transition-state theory on r²SCAN+rVV10 predicts that the reaction AlMe3 → AlMe2* + Me* (AlMe3 = trimethylaluminium) on W(110) (clean surface) (supercell area 1.13 nm², p_gas = 10 Pa) (remark: this method missed its lab check on sticking probabilities; an upper limit; no saddle was found) has a log10 of the fraction of impinging molecules that react at 250 °C of 0.0. transition-state theory on r²SCAN+rVV10 predicts that the reaction [C5H7O2]* + Mo(C6H6)2 → [C5H7O2]Mo(C6H6)* + C6H6 at a full inhibitor layer of acetylacetone (enol) (bound by Hacac → C5H7O2* + ½ H2; 3.4 per nm²), less one molecule per cell, on bare TiN(100) surface (supercell area 1.78 nm², p_gas = 10 Pa) (remark: not checked against measurements; a structure isn't fully relaxed; from a constrained structure, not a true saddle; the top may be a constrained point on the way into the layer; with estimated vibrations) has a log10 of the fraction of impinging molecules that react at 250 °C of -15.6.